amorphous Si3N4 with NH2 and NH surface densities of 4.3 and 4.3 nm⁻², respectively, surface N atom (bonded to H and Si, and to Hf of the adsorbate; 0.9 Å below the adsorbate-free surface's top heavy atom) beside the adsorbed product of the step N-H* + HfCl4 → N-HfCl3* + HCl, θ = 0.86 nm⁻²
functional: HSE06 ΔSCF on r2SCAN+rVV10 geometries
remark: its lab check passed, but had no case like this; one small patch, and a learned potential made the glass; the surface is metastable, as it has a lower form; the product may have lower forms
N 1s XPS peak position on a binding-energy scale zeroed at the adsorbate-free surface's vacuum level and calibrated with one measured line: 401.00 eV
N 1s CLS relative to the substrate component: -0.08 eV

α-cristobalite SiO2(101) surface with 4.9 single silanol groups per nm², N atom (in C6H21HfN3O4Ta; bonded to 2 C and Hf; one of 3 alike) of the adsorbed product of the step Ta-O-H* + Hf(NMe2)4 → Ta-O-Hf(NMe2)3* + HNMe2 (earlier: TaCl5 binds at O-H and loses Cl as HCl, then H2O replaces the grafted group's Cl with OH, releasing HCl (four times)), θ = 0.61 nm⁻²
functional: PBEsol ΔSCF on r2SCAN+rVV10 geometries
remark: its lab check passed, but had no case like this; the product may have lower forms
N 1s XPS peak position on a binding-energy scale zeroed at the adsorbate-free surface's vacuum level and calibrated with one measured line: 403.25 eV

amorphous HfO2 bearing 6.7 OH groups per square nanometer, N atom (bonded to 2 C and Sn; one of 2 alike) of intact adsorbed Sn(NMe2)4, θ = 0.84 nm⁻²
functional: r2SCAN ΔSCF on r2SCAN+rVV10 geometries
remark: its lab check passed, but had no case like this; one small patch, and a learned potential made the glass; at best metastable, as a reacted form is lower; a bond of the surface opens
N 1s XPS peak position on a binding-energy scale zeroed at the adsorbate-free surface's vacuum level and calibrated with one measured line: 402.52 eV

Ru(0001)-p(2×2)-O (θ = 1/4, hcp sites), N atom (bonded to 3 C and Al) of intact adsorbed AlH3(NMe3), θ = 0.99 nm⁻²
functional: RPBE ΔSCF on r2SCAN+rVV10 geometries
remark: its lab check passed, but had no case like this; at best metastable, as a reacted form is lower; the hole is probably overscreened in this small cell
Fermi-referenced N 1s XPS binding energy calibrated to a single measured peak: 400.29 eV